DFT results

Formula; Symmetry; Case; expt.; Functional; Remark; Result
orthorhombic titanium monosilicide (TiSi); Cmmm; (100) facet, 14.5 Å thick; -; RPBE; -; work function 3.72 eV
Li2PbGeS4; I-42m; neutral Pb vacancy, 32-atom cell; -; DFT-r2SCAN; -; "mean outward shift of the defect site's first shell of neighbours 0.089 Å; largest shift of a host atom 0.165 Å"
rhombohedral TiSiC2; R3m; N_C center (next to 1 Si and 3 Ti), 1 out of 14; -; DFT-r2SCAN; -; "lattice constant a 3.176 Å; lattice constant c 15.99 Å; mean distance from the doped site to its 4 nearest neighbours 1.950 Å; change in volume per atom -0.667 %"
hexagonal TaWS4; P-6m2; V_S× center (next to 3 W), 24-atom supercell; -; r2SCAN+D3(BJ); -; density of states within about 0.4 eV of the Fermi level 0.392 states/eV per atom
Nb4VS8; P63/mmc; -; -; DFT-PBEsol; doubtful; "density of states within about 0.4 eV of the Fermi level 0.309 states/eV per atom; spin polarisation near the Fermi level 39.27 %"
monoclinic WMoTe4; C2/m; freestanding sheet, number of layers: 2; -; HSE06@PBE; -; computed band gap 1.43 eV
zinc-blende GaP; F-43m; (110) surface, 3.8 Å film; surface energy = 1.9 J/m² (zinc-blende, (110) face); PBE+D4; doubtful: it includes the strain energy of another functional's geometry; surface energy 0.89 J/m²
monoclinic InGaAl4N6; Cm; V_N× center (site 3 of 6), 36-atom supercell; -; DFT-PBE; doubtful; "net spin moment of the cell 0.186 μB; largest spin moment on one atom 0.031 μB"
tetragonal GeC3; P-4m2; -; -; DFT-PBEsol; -; "shear modulus (Hill average) 230.5 GPa; Young's modulus (Hill average) 539.0 GPa; Poisson's ratio (Hill average) 0.169; longitudinal speed of sound in a polycrystal 10.48 km/s; transverse speed of sound in a polycrystal 6.615 km/s; elastic Debye temperature 1059 K"
Hg3Zn3Te4Se2; Cm; -; -; PET-MAD-S 1.6 (machine-learned potential); -; "shear modulus (Hill average) 17.42 GPa; Young's modulus (Hill average) 46.29 GPa; highest zone-centre vibration of the computed cell 197.7 cm⁻¹; energy of mixing from HgZnSe2 and HgZnTe2 in the P3m1 structure 6.191 meV/atom"
lead fluoride (PbF2); -; (001)-oriented film, approx. thickness 8 Å, Sr instead of the outermost Pb; -; DFT-HSE06; -; ionization energy 7.31 eV
orthorhombic In2Ga2AlP5; Imm2; (010) facet, 7.9 Å thick; -; DFT (LDA); -; computed smallest direct gap 1.367 eV